{"compound": "ordered CsCd₀.₅Hg₀.₅F₃", "space_group": "#225", "method": "PBE+SOC", "formation energy [eV per atom]": -2.44}